First-principles data

short-circuited TiN(111)/Hf0.5Zr0.5O2(001)/TiN(111) capacitor with a polar Pca2_1 film and Ti-terminated electrodes, 8 cation planes thick, ordered alloy, rock-salt TiN strained to fit the film, abrupt single-domain model, polarization counted from cubic fluorite, with Nb in place of all the outermost cations and 1/2 O added for each outermost cation at its top interface, polarized away from the top interface / r²SCAN+rVV10 (remark: the same calculation in HSE06 missed its lab check; the film became distorted at an interface) / Φ_n (P pointing away from the interface): 1.63 eV / n-type Schottky barrier with polarisation pointing towards the interface: 0.35 eV / hole barrier Φ_h at the interface with negative bound polarization charge: 2.95 eV / φ_Bp at the interface where P points from the film into the electrode: 4.22 eV
unsupported (101) nanosheet comprising 6 cationic layers of t-HfO2 (P42/nmc), indexed on a 3.6 × 3.6 × 5.2 Å cell, with 2 H2O taken up on each face, doped with 2 Gd for Hf and 1 O vacancy per 45 Å² cell, dopants in the second cation layer at the face with the lower vacuum level before doping / one-shot HSE06 on r²SCAN+rVV10 orbitals and geometries (remark: not checked against measurements; sensitive to the arrangement of H; the k-mesh can miss a band edge; 4f levels left out) / ionisation energy at the face with the higher vacuum level before doping: 7.72 eV / vacuum level minus VBM at the face whose vacuum level was lower before doping: 6.40 eV / E_A at the face with the higher vacuum level prior to doping: 2.46 eV / E_A at the face with the lower vacuum level prior to doping: 1.14 eV / calculated VBM–CBM gap (counting any surface states): 5.25 eV
Co(CO)3(NO) adsorbed on the mixed aluminum/cobalt-terminated (110) face of CoAl already covered with 4.4 CO species per square nanometer, surface cell area 0.91 nm² / rev-vdW-DF2 / q_Bader(ads): -1.57 e / ΔWF on adsorption: 0.02 eV / harmonic ν_max of the adsorbate: 2050 1/cm
pristine (111) facet of Ir, ordered monolayer of the carboxylic acid C7H6O2 (R-COOH → RCOO* + ½ H2, R = phenyl) / BEEF-vdW on rev-vdW-DF2 geometries (remark: not checked against measurements; a thicker slab probably binds a little more strongly; a small difference, which magnifies errors) / incremental reaction energy per added molecule (3.93 → 4.49 nm⁻², negative if exothermic): 0.1 eV / incremental reaction energy per added molecule (4.49 → 5.24 nm⁻², negative if exothermic): 0.0 eV
beta-silicon nitride, selenium on the nitrogen site, N 2c site on the threefold axis, -1 charge state, free-carrier scattering neglected, defect concentration 1 × 10²⁰ cm⁻³, directionally averaged / HSE06 (partly with r²SCAN force constants) + T-matrix and Boltzmann transport (remark: the same calculation in r2SCAN missed its lab check on dopants that give free carriers; the defect's scattering is probably a little low; may not be converged in the phonon mesh; this method makes the pure crystal's conductivity far too high; a defect's relative effect may be much too large) / relative lowering of the 300 K lattice thermal conductivity: 64 %
gaseous IrI, name: iridium monoiodide / binary-encounter-Bethe (BEB) theory on G0W0 levels//ωB97X-D3(BJ) (remark: not checked against measurements) / total electron-impact ionization cross section Q_ion(70 eV): 13.2 Å² / total electron-impact ionization cross section Q_ion(100 eV): 12.4 Å² / total electron-impact ionization cross section Q_ion(200 eV): 9.38 Å² / total electron-impact ionization cross section Q_ion(500 eV): 5.35 Å² / total electron-impact ionization cross section Q_ion(1000 eV): 3.20 Å²
amorphous Ga-Zn oxide (Ga:Zn = 1:1), O atom (neighbours Ga at 1.87 Å (which has 4 O), Ga at 1.88 Å (2 O), Zn at 1.93 Å (4 O); 2.73 Å from the defect) at an O vacancy holding one H (charge -1; as H on metal; the missing O was bonded to 2 Ga and 2 Zn; nearest metals Ga at 1.1 Å, Ga at 1.7 Å, Zn at 2.3 Å, Zn at 2.4 Å and Zn at 3.5 Å) / r2SCAN (remark: not checked against measurements; a learned potential made the glass; metals trap two of the electrons; without the cell's charged background, about 0.2 eV higher per unit of positive charge; with the core hole its sign may differ) / ΔE_B(O 1s, initial state) with respect to the pristine-film O average: -0.04 eV / initial-state O 1s core-level binding energy shift relative to the same atom in the defect-free structure: 0.42 eV
a single Nb adatom on bare GaN(10-10) / transition-state theory on PBEsol with r²SCAN+rVV10's prefactor (remark: the same calculation in r2SCAN+rVV10 missed its lab check on barriers; the adatom is metastable, as it's lower once it enters or rearranges the surface; assumes that the spin changes freely along the path) / site-to-site jump frequency per path along the second-easiest direction at 25 °C: 5.4e-53 s⁻¹ / site-to-site jump frequency per path along the second-easiest direction at 100 °C: 9.6e-40 s⁻¹ / site-to-site jump frequency per path along the second-easiest direction at 250 °C: 1.2e-24 s⁻¹ / site-to-site jump frequency per path along the second-easiest direction at 400 °C: 2.9e-16 s⁻¹
4H-silicon carbide (#186), magnesium on the silicon site paired with vanadium on the silicon site, 4H polytype, charge -2, C1 symmetry, local vibrational mode: the 2nd highest of 4, mostly of atoms other than the defect's Mg, in a phonon gap / PBEsol at r²SCAN's lattice (remark: its lab check passed, but had no case like this) / harm. freq.: 687 1/cm
magnesium oxide (#225), fluorine on the oxygen site paired with scandium on the magnesium site, charge 0, spin 1, about Cs symmetry, nucleus: O with 5 Mg at 2.05 to 2.11 Å and 1 Sc at 2.26 Å, 2.26 Å from the atom with the most spin / r²SCAN on HSE06 geometries (remark: the ground state is unsure; in a test radical the isotropic part was over 25% off the all-electron value) / Fermi contact hyperfine coupling a_iso of ¹⁷O: -9.51 MHz / electron–nuclear dipolar coupling constant T for ¹⁷O (A∥ = A_iso + 2T): -0.84 MHz
ligand-exchange pathway from TiH2F2 + SiH4 to TiH3F + SiH3F in the gas phase / ωB97X-D3(BJ) / entropy change of the reaction at 298 K and 1 bar: 8.5 J/(mol K) / ZPE correction to ΔH_rxn: -2.1 kJ/mol
Sc solute at the Σ17(410)[001] STGB in fcc Cu, on Cu sites, solute coverage 1.26 atoms/nm² / PBEsol + Landauer transport (remark: the same calculation in r2SCAN missed its lab check on pure metals' clean boundaries; may not be converged) / solute contribution to the specific grain boundary resistance: 0.079 fΩ m² / AR: 0.207 fΩ m² / average reflection probability R: 19.1 % / Landauer conductance per unit cross-sectional area: 0.9210 ×10¹⁵ S/m²